hybrid DFT (HSE06) predicts that a neutral P vacancy in BaZn2GaP in I4mm (25-atom cell, from the pure elements) (remark: doubtful: it includes the strain energy of another functional's geometry) has a defect formation energy of 2.1 eV.